Within HISS, α-V2O5 (Pmmn) (remark: doubtful: it relaxed to a cell whose proportions differ from the given one's by over 8%) is found to have a theoretical largest spacing between adjacent energy levels near the Fermi level of 4.543 eV and a theoretical HOMO-LUMO gap of 4.543 eV. When it is measured, the band gap is 2.1 eV.

the monoclinic Cu2 Hg1 S1 Se3 Si1(0 1 0) surface (Cm, No. 8) (8.0 Å slab) was studied in DFT (PBEsol), where its surface energy γ equals 0.5 J/m².

monoclinic Lu1 O4 W1 (P2/c, No. 13) was studied in DFT (r2SCAN), where its mean atomic volume equals 12 Å³ per atom.

Within DFT (r2SCAN), arsenic at the tin position (AsSn) in hexagonal Ir1 Sn2 Zr6 (P-62m, No. 189) (1 in every 6 substituted) is found to have a substitution energy of -1.3 eV.

A neutral palladium vacancy (VPd) in tetragonal Al1 Pd1 Pt2 (P4/mbm, No. 127) (32 atoms/cell) was studied in DFT (r2SCAN), where its mean density of states in a window of roughly ±0.4 eV centred on EF equals 0.534 states/eV per atom.

Within DFT (r2SCAN), magnesium at the gallium position (MgGa) (site 1 of 3) in rhombohedral Fe1 Ga1 (R-3m, No. 166) (1 in every 13 substituted) is found to have a unit-cell edge length a of 12.54 Å, a unit cell dimension c of 7.702 Å, an average distance from the dopant site to its 12 nearest neighbors of 2.561 Å and a volume change per atom of 1.191 %.

Within PBEsol+DMFT, cubic Te1 V3 (Pm-3n, No. 223) is found to have a largest paramagnetic-state d-shell local moment at long times of 0.152 Bohr magnetons and a largest instantaneous d-shell magnetic moment of 1.920 Bohr magnetons.

Molybdenum at the zirconium position (MoZr) in t-ZrO2 (1 in every 8 substituted) was studied in GW (G0W0 from r2SCAN), where its theoretical largest spacing between adjacent energy levels near the Fermi level equals 3.220 eV and its theoretical HOMO-LUMO gap equals 3.220 eV. In experiments on undoped ZrO2 (tetragonal, P42/nmc), the band gap is 5.8 eV.

tetragonal Al4 Cu1 Mo1 (I4/mmm, No. 139) was studied in hybrid DFT (HSE06), where its mean density of states in a window of roughly ±0.4 eV centred on EF equals 0.142 states/eV per atom.

rhombohedral As1 Cu1 Ge1 S1 (R3m, No. 160) was studied in hybrid DFT (HSE06) (remark: doubtful), where its theoretical band gap equals 0.4 eV.

Within DFT (PBEsol), the tetragonal Ag1 Hf1 Zr1(1 0 0) surface (I4mm, No. 107) (6.4 Å slab) is found to have a surface energy γ of 1.9 J/m².

A neutral Nb vacancy in NbIr7 (Fm-3m) (32-atom cell) was studied in DFT (PBEsol), where its mean density of states in a window of roughly ±0.4 eV centred on EF equals 0.812 states/eV per atom.

A 2D slab of monoclinic Ca1 O4 Sb2 (C2/m, No. 12) (2 layers thick) was studied in rVV10, where its cleaving energy equals 0.4 J/m².

Within PET-OMat-S (machine-learned potential), a neutral Si-on-S antisite in AuCu2SiS4 (I-42m) (32-atom cell, from the pure elements) is found to have an E_f of 1.7 eV.

As substituting for S in CuAlSTe (I212121) (1 in 8) was studied in PET-OMAD-S (machine-learned potential), where its substitution energy equals 1.4 eV.

the tetragonal Al2 W1 Zn1(1 0 0) surface (I-4m2, No. 119) (5.5 Å slab) was studied in hybrid DFT (HSE06), where its work function equals 4.3 eV.